Relaxed structures from a DFT study of an adlayer of N(CH3)3 on Al/Ru-terminated RuAl(110)

They can include metastable forms and reference structures, such as a clean host or a free molecule. Learned potentials proposed many of the starting structures, and made any amorphous part.

A slab (Al32C9H27N3Ru32), relaxed in rev-vdW-DF2 with the first 32 atoms held:
103
Lattice="10.3674 0 0 -3.4558 9.7744 0 0 0 25" pbc="T T F"
Ru 0.864 1.222 6
Al 3.456 1.222 6
Ru 6.048 1.222 6
Al 8.639 1.222 6
Al 0 3.665 6
Ru 2.592 3.665 6
Al 5.184 3.665 6
Ru 7.776 3.665 6
Ru -0.864 6.109 6
Al 1.728 6.109 6
Ru 4.32 6.109 6
Al 6.912 6.109 6
Al -1.728 8.553 6
Ru 0.864 8.553 6
Al 3.456 8.553 6
Ru 6.048 8.553 6
Al 0 0 8.116
Ru 2.592 0 8.116
Al 5.184 0 8.116
Ru 7.776 0 8.116
Ru -0.864 2.444 8.116
Al 1.728 2.444 8.116
Ru 4.32 2.444 8.116
Al 6.912 2.444 8.116
Al -1.728 4.887 8.116
Ru 0.864 4.887 8.116
Al 3.456 4.887 8.116
Ru 6.048 4.887 8.116
Ru -2.592 7.331 8.116
Al 0 7.331 8.116
Ru 2.592 7.331 8.116
Al 5.184 7.331 8.116
Ru 0.834 1.239 10.202
Al 3.419 1.177 10.24
Ru 6.021 1.237 10.204
Al 8.602 1.169 10.249
Ru 2.628 3.649 10.196
Ru 7.8 3.644 10.204
Al 0.022 3.7 10.208
Al 5.225 3.711 10.245
Ru -0.893 6.138 10.205
Al 1.708 6.084 10.214
Ru 4.3 6.114 10.199
Al 6.88 6.057 10.237
Ru 0.879 8.539 10.207
Ru 6.078 8.533 10.204
Al -1.693 8.611 10.242
Al 3.484 8.59 10.243
Al 5.192 7.302 12.245
Al 5.166 0.002 12.273
Al 10.345 0.006 12.298
Al 6.918 2.414 12.292
Ru -0.864 2.456 12.269
Al 1.719 2.471 12.263
Ru 4.317 2.458 12.257
Al -1.718 4.885 12.285
Ru 0.859 4.893 12.334
Al 3.466 4.889 12.315
Ru -2.58 7.342 12.253
Ru 2.584 7.311 12.275
Al -0.002 7.359 12.328
Ru 2.582 0.05 12.511
Ru 6.073 4.891 12.512
Ru 4.285 9.732 12.5
H 3.185 7.325 14.547
H 5.67 7.676 14.723
H 3.821 2.113 14.786
N 2.487 0.49 14.912
H 7.713 3.199 14.906
N 6.35 4.803 14.902
H 7.282 6.713 14.902
H 0.419 0.995 14.955
H 1.521 2.374 14.99
H 5.991 2.751 15.007
H 2.134 8.673 15.035
N 4.196 9.145 14.986
H 4.585 0.535 15.096
H 8.379 5.347 15.115
H 4.326 4.325 15.246
H 4.669 6.059 15.23
C 3.098 8.195 15.232
C 3.724 1.163 15.341
H -0.216 8.327 15.311
H -1.984 8.458 15.281
H 6.27 9.235 15.297
C 1.373 1.35 15.363
C 6.745 3.466 15.352
C 7.389 5.737 15.388
C 5.453 8.515 15.391
C 5.051 5.091 15.549
H 6.503 1.002 15.635
C -1.065 8.961 15.599
H 8.27 1.256 15.672
C 7.464 0.536 15.856
H 3.117 7.829 16.282
H 3.707 1.365 16.435
H 5.398 8.156 16.443
H 1.331 1.371 16.472
H 6.822 3.43 16.462
H 7.331 5.842 16.492
H 5.163 5.081 16.655
H -1.073 9.1 16.702
H 7.478 0.234 16.925

A slab (Al32C12H36N4Ru32), relaxed in rev-vdW-DF2 with the first 32 atoms held:
116
Lattice="10.3674 0 0 -3.4558 9.7744 0 0 0 25" pbc="T T F"
Ru 0.864 1.222 6
Al 3.456 1.222 6
Ru 6.048 1.222 6
Al 8.639 1.222 6
Al 0 3.665 6
Ru 2.592 3.665 6
Al 5.184 3.665 6
Ru 7.776 3.665 6
Ru -0.864 6.109 6
Al 1.728 6.109 6
Ru 4.32 6.109 6
Al 6.912 6.109 6
Al -1.728 8.553 6
Ru 0.864 8.553 6
Al 3.456 8.553 6
Ru 6.048 8.553 6
Al 0 0 8.116
Ru 2.592 0 8.116
Al 5.184 0 8.116
Ru 7.776 0 8.116
Ru -0.864 2.444 8.116
Al 1.728 2.444 8.116
Ru 4.32 2.444 8.116
Al 6.912 2.444 8.116
Al -1.728 4.887 8.116
Ru 0.864 4.887 8.116
Al 3.456 4.887 8.116
Ru 6.048 4.887 8.116
Ru -2.592 7.331 8.116
Al 0 7.331 8.116
Ru 2.592 7.331 8.116
Al 5.184 7.331 8.116
Ru 0.882 1.208 10.197
Ru 6.065 1.209 10.196
Al 3.479 1.258 10.242
Al 8.662 1.256 10.246
Ru 2.57 3.68 10.197
Ru 7.755 3.678 10.196
Ru -0.845 6.094 10.197
Al 1.753 6.146 10.235
Ru 4.338 6.095 10.196
Al 6.937 6.144 10.241
Ru 0.843 8.567 10.195
Ru 6.029 8.566 10.196
Al -0.026 3.63 10.263
Al 5.159 3.634 10.265
Al -1.75 8.52 10.265
Al 3.433 8.522 10.264
Al 5.122 7.373 12.248
Al 1.786 9.731 12.248
Ru 2.621 0.045 12.317
Ru 7.802 0.04 12.323
Al 1.649 2.486 12.254
Al 6.835 2.488 12.251
Al -1.665 4.829 12.255
Al 3.516 4.843 12.256
Ru 0.892 4.93 12.303
Ru 6.078 4.931 12.316
Al -0.064 7.375 12.255
Al -3.391 9.719 12.252
Ru 4.265 2.384 12.477
Ru 9.45 2.37 12.485
Ru 2.547 7.268 12.467
Ru 7.735 7.261 12.477
H 7.261 0.843 14.327
H 5.289 9.583 14.332
H 2.144 0.881 14.399
H 7.006 4.775 14.395
H 5.631 5.923 14.436
H 0.226 9.737 14.422
H 1.952 4.886 14.474
H 0.496 5.905 14.461
C 8.203 0.614 14.869
C 3.099 0.738 14.939
N 9.04 1.813 14.92
N 3.85 1.993 14.915
C 6.56 5.628 14.943
N 7.496 6.752 14.913
N 2.281 6.909 14.886
H 2.115 3.144 15.002
H -1.205 5.502 15.004
C 1.443 5.714 14.984
H 0.457 0.752 15.124
H 7.425 3.121 15.088
H 4.02 5.793 15.14
H 0.637 8.165 15.096
H 5.724 1.112 15.234
H 6.035 8.217 15.229
H 4.188 7.535 15.49
H 2.209 8.921 15.469
C 8.322 2.855 15.65
C 3.042 3.017 15.568
H 3.597 3.96 15.579
C -1.636 6.334 15.569
C 3.536 6.661 15.591
H -0.934 7.171 15.58
C 1.608 8.01 15.568
C -0.111 1.508 15.669
C 5.075 1.853 15.7
H 5.589 2.82 15.725
H 8.968 3.732 15.748
C 6.956 7.864 15.692
H -2.677 8.676 15.704
H 0.487 2.418 15.766
H 7.94 0.244 15.887
H 2.876 0.403 15.98
H 6.329 5.303 15.985
H 1.235 5.431 16.043
H 2.804 2.726 16.616
H -1.833 6.013 16.617
H 1.462 7.781 16.647
H -0.356 1.128 16.686
H 4.845 1.54 16.743
H 8.036 2.503 16.666
H 3.352 6.461 16.67
H 6.745 7.551 16.739

A slab (Al32C12H36N4Ru32), relaxed in rev-vdW-DF2 with the first 32 atoms held:
116
Lattice="10.3674 0 0 -3.4558 9.7744 0 0 0 25" pbc="T T F"
Ru 0.864 1.222 6
Al 3.456 1.222 6
Ru 6.048 1.222 6
Al 8.639 1.222 6
Al 0 3.665 6
Ru 2.592 3.665 6
Al 5.184 3.665 6
Ru 7.776 3.665 6
Ru -0.864 6.109 6
Al 1.728 6.109 6
Ru 4.32 6.109 6
Al 6.912 6.109 6
Al -1.728 8.553 6
Ru 0.864 8.553 6
Al 3.456 8.553 6
Ru 6.048 8.553 6
Al 0 0 8.116
Ru 2.592 0 8.116
Al 5.184 0 8.116
Ru 7.776 0 8.116
Ru -0.864 2.444 8.116
Al 1.728 2.444 8.116
Ru 4.32 2.444 8.116
Al 6.912 2.444 8.116
Al -1.728 4.887 8.116
Ru 0.864 4.887 8.116
Al 3.456 4.887 8.116
Ru 6.048 4.887 8.116
Ru -2.592 7.331 8.116
Al 0 7.331 8.116
Ru 2.592 7.331 8.116
Al 5.184 7.331 8.116
Ru 0.877 1.21 10.203
Ru 6.08 1.2 10.21
Al 3.475 1.25 10.211
Al 8.672 1.272 10.242
Al -0.036 3.618 10.243
Al 5.161 3.635 10.217
Ru 2.558 3.69 10.203
Ru 7.759 3.675 10.205
Ru -0.831 6.087 10.209
Ru 4.334 6.097 10.203
Al 6.931 6.138 10.21
Al 1.761 6.159 10.241
Al -1.75 8.523 10.217
Al 3.42 8.505 10.243
Ru 0.848 8.562 10.205
Ru 6.014 8.578 10.204
Ru 2.596 0.001 12.27
Ru 7.78 0 12.26
Al 1.722 2.441 12.289
Ru 4.313 2.437 12.347
Al 6.908 2.454 12.316
Ru 0.869 4.887 12.258
Al 3.467 4.883 12.3
Ru 6.053 4.888 12.268
Al 8.638 4.881 12.299
Al -0.005 7.342 12.314
Al 5.177 7.329 12.29
Ru 7.768 7.325 12.347
Al -3.446 9.773 12.304
Al 1.727 9.766 12.302
Ru 9.5 2.437 12.521
Ru 2.587 7.32 12.518
H 7.631 7.466 14.747
H 4.186 2.596 14.754
N -0.834 2.401 14.888
N 2.623 7.253 14.885
H 8.765 0.437 15.024
H 0.775 1.026 15.043
H 1.775 5.322 14.993
H 4.172 5.809 15.028
H 1.244 2.748 15.057
H 8.216 4.045 15.102
H -0.424 4.47 15.071
H 4.714 7.508 15.059
H 1.374 8.947 15.115
H 3.118 9.301 15.082
H 7.531 1.73 15.161
H 0.595 6.661 15.15
C 8.553 1.436 15.434
C 0.497 2.024 15.408
C -1.154 3.738 15.437
C 1.604 6.322 15.419
C 3.936 6.814 15.402
C 2.36 8.597 15.445
H -0.998 8.891 15.527
H 5.905 4.017 15.578
H 3.618 1.216 15.739
C 4.01 2.242 15.795
H 7.049 6.122 15.774
C 7.452 7.144 15.798
H 3.227 2.899 16.245
H 6.678 7.823 16.23
H 8.628 1.402 16.543
H 0.485 2.022 16.519
N 5.251 2.278 16.544
H -1.125 3.711 16.546
H 1.678 6.27 16.527
H 3.922 6.801 16.513
N -1.673 7.187 16.544
C 5.76 3.636 16.603
C -1.146 8.54 16.564
H 2.389 8.559 16.554
H 6.726 3.653 17.131
H 5.062 4.325 17.136
H -0.18 8.56 17.089
H -1.835 9.254 17.077
H 4.726 0.683 17.805
C 5.089 1.718 17.875
H 8.153 5.635 17.851
C -1.839 6.668 17.891
H 6.057 1.713 18.399
H -0.87 6.667 18.414
H 4.363 2.296 18.495
H -2.557 7.273 18.495

A slab (Al32C12H36N4Ru32), relaxed in rev-vdW-DF2 with the first 32 atoms held:
116
Lattice="10.3674 0 0 -3.4558 9.7744 0 0 0 25" pbc="T T F"
Ru 0.864 1.222 6
Al 3.456 1.222 6
Ru 6.048 1.222 6
Al 8.639 1.222 6
Al 0 3.665 6
Ru 2.592 3.665 6
Al 5.184 3.665 6
Ru 7.776 3.665 6
Ru -0.864 6.109 6
Al 1.728 6.109 6
Ru 4.32 6.109 6
Al 6.912 6.109 6
Al -1.728 8.553 6
Ru 0.864 8.553 6
Al 3.456 8.553 6
Ru 6.048 8.553 6
Al 0 0 8.116
Ru 2.592 0 8.116
Al 5.184 0 8.116
Ru 7.776 0 8.116
Ru -0.864 2.444 8.116
Al 1.728 2.444 8.116
Ru 4.32 2.444 8.116
Al 6.912 2.444 8.116
Al -1.728 4.887 8.116
Ru 0.864 4.887 8.116
Al 3.456 4.887 8.116
Ru 6.048 4.887 8.116
Ru -2.592 7.331 8.116
Al 0 7.331 8.116
Ru 2.592 7.331 8.116
Al 5.184 7.331 8.116
Ru 0.884 1.209 10.196
Ru 6.069 1.208 10.197
Al -0.024 3.631 10.247
Al 5.159 3.629 10.242
Ru 2.573 3.678 10.196
Ru 7.757 3.68 10.196
Ru -0.847 6.096 10.196
Ru 4.339 6.095 10.196
Al -1.755 8.517 10.241
Al 3.428 8.515 10.233
Ru 0.844 8.567 10.196
Ru 6.026 8.568 10.197
Al 3.48 1.254 10.265
Al 8.666 1.259 10.261
Al 1.749 6.14 10.264
Al 6.932 6.143 10.265
Al 3.396 4.93 12.247
Al 0.056 7.291 12.248
Al 5.123 0.044 12.257
Al 10.304 0.058 12.256
Al 1.803 2.4 12.252
Al 6.988 2.404 12.254
Ru 0.835 4.849 12.324
Ru 6.017 4.845 12.315
Al 8.573 4.941 12.251
Al 5.241 7.289 12.257
Ru -0.895 9.732 12.313
Ru 4.291 9.735 12.296
Ru -0.812 2.515 12.486
Ru 4.373 2.504 12.479
Ru -2.557 7.4 12.476
Ru 2.634 7.393 12.467
H 1.377 4.061 14.327
H -0.117 5.08 14.332
H 1.594 0.099 14.431
H 6.484 4.039 14.39
H 4.934 4.935 14.436
H -0.491 8.73 14.448
H 4.661 8.721 14.498
H 3.23 9.765 14.489
N 4.798 2.898 14.918
N -0.392 3.072 14.921
C 5.531 4.164 14.941
C 0.432 4.28 14.869
N 2.854 7.747 14.886
N -2.353 7.891 14.913
H 6.543 1.759 14.986
C 3.713 8.927 15.006
C -1.416 9.014 14.964
H 6.356 9.15 15.005
H 1.244 1.789 15.08
H 8.172 4.101 15.132
H 1.139 8.905 15.089
H -0.902 6.413 15.232
H 4.471 6.466 15.156
H 2.91 3.749 15.251
H 0.916 7.169 15.434
H 2.875 5.732 15.462
H 5.075 0.938 15.592
C 5.623 1.884 15.565
C 0.343 2.038 15.645
C 3.485 6.633 15.588
H 6.068 7.472 15.552
C 1.588 8.026 15.555
C 6.776 8.307 15.561
H -0.288 1.15 15.742
H 3.079 2.043 15.741
C 3.575 3.019 15.711
C 8.759 3.359 15.676
H 7.802 5.96 15.68
C -1.826 6.768 15.687
H 8.179 2.438 15.783
H 0.691 4.652 15.887
H 5.762 4.493 15.982
H -1.184 9.318 16.012
H 3.904 9.2 16.071
H 5.874 2.184 16.607
H 1.744 8.222 16.639
H 6.962 8.61 16.616
H 0.628 2.391 16.662
H 9.003 3.749 16.69
H 3.592 6.857 16.674
H -1.629 7.069 16.74
H 3.808 3.337 16.753

A slab (Al32C12H36N4Ru32), relaxed in rev-vdW-DF2 with the first 32 atoms held:
116
Lattice="10.3674 0 0 -3.4558 9.7744 0 0 0 25" pbc="T T F"
Ru 0.864 1.222 6
Al 3.456 1.222 6
Ru 6.048 1.222 6
Al 8.639 1.222 6
Al 0 3.665 6
Ru 2.592 3.665 6
Al 5.184 3.665 6
Ru 7.776 3.665 6
Ru -0.864 6.109 6
Al 1.728 6.109 6
Ru 4.32 6.109 6
Al 6.912 6.109 6
Al -1.728 8.553 6
Ru 0.864 8.553 6
Al 3.456 8.553 6
Ru 6.048 8.553 6
Al 0 0 8.116
Ru 2.592 0 8.116
Al 5.184 0 8.116
Ru 7.776 0 8.116
Ru -0.864 2.444 8.116
Al 1.728 2.444 8.116
Ru 4.32 2.444 8.116
Al 6.912 2.444 8.116
Al -1.728 4.887 8.116
Ru 0.864 4.887 8.116
Al 3.456 4.887 8.116
Ru 6.048 4.887 8.116
Ru -2.592 7.331 8.116
Al 0 7.331 8.116
Ru 2.592 7.331 8.116
Al 5.184 7.331 8.116
Ru 0.83 1.247 10.204
Al 3.433 1.192 10.217
Ru 6.031 1.232 10.205
Al 8.603 1.174 10.243
Ru 7.808 3.644 10.21
Al 0.033 3.715 10.241
Ru 2.606 3.654 10.203
Al 5.203 3.695 10.211
Ru -0.881 6.119 10.205
Al 1.692 6.061 10.243
Ru 4.286 6.134 10.204
Al 6.889 6.079 10.217
Ru 0.896 8.531 10.21
Ru 6.061 8.541 10.203
Al -1.709 8.582 10.211
Al 3.489 8.603 10.242
Al 5.18 0.01 12.315
Ru -0.859 2.444 12.258
Al 1.738 2.44 12.301
Ru 4.324 2.444 12.268
Al 6.91 2.437 12.3
Al -1.732 4.898 12.314
Al 3.449 4.885 12.289
Ru 6.04 4.881 12.348
Ru -2.587 7.332 12.269
Al -0.001 7.323 12.301
Ru 2.596 7.331 12.259
Al 5.194 7.329 12.303
Ru -0.871 9.768 12.348
Al 6.906 9.772 12.29
Ru 0.859 4.878 12.519
Ru 4.316 9.767 12.52
H 2.473 0.175 14.743
H 5.915 5.053 14.733
N 0.896 4.818 14.886
N 4.349 9.723 14.888
H 0.057 2.883 15.002
H 2.45 3.38 15.031
H 3.552 7.77 15.014
H 5.936 8.322 15.038
H 9.888 0.261 15.059
H 6.512 1.611 15.107
H 8.246 2.01 15.074
H 2.986 5.082 15.058
H -0.359 6.509 15.114
H 1.384 6.868 15.077
H -1.13 4.217 15.152
H 2.337 9.08 15.157
C 7.506 1.288 15.44
C -0.12 3.885 15.423
C 2.211 4.386 15.404
C 0.629 6.162 15.443
C 3.354 8.77 15.429
C 5.674 9.322 15.407
H 7.658 6.452 15.541
H 4.202 1.571 15.587
H 5.315 3.7 15.739
H -1.582 8.578 15.723
C 5.726 4.718 15.779
C -1.176 9.598 15.783
H 1.503 0.493 16.224
H 4.955 5.4 16.213
H 7.535 1.258 16.549
H -0.046 3.838 16.531
H 2.198 4.375 16.514
N 6.964 4.742 16.533
H 3.428 8.73 16.538
H 5.661 9.316 16.518
N 0.058 9.615 16.545
C 4.044 1.19 16.61
H 0.66 6.128 16.553
C 7.503 6.09 16.572
H 5.006 1.192 17.144
H 3.353 1.89 17.139
H -1.9 6.094 17.101
H 6.819 6.803 17.092
H 6.401 3.179 17.817
H -0.505 8.028 17.799
C 6.785 4.207 17.872
C -0.126 9.057 17.874
H 7.751 4.191 18.4
H 0.836 9.037 18.407
H 6.069 4.811 18.48
H -0.849 9.647 18.487
